Computed values

Task: estimate the r²SCAN result for Ba3SrNi2H8 [Amm2].
Answer: energy of mixing from Sr2NiH4 and Ba2NiH4 in the I4/mmm structure 5.816 meV/atom

Task: estimate the LDA result for BaSr3Ni2H8 [Amm2] (remark: doubtful: it includes the strain energy of another functional's geometry).
Answer: energy of mixing from Sr2NiH4 and Ba2NiH4 in the I4/mmm structure 7.080 meV/atom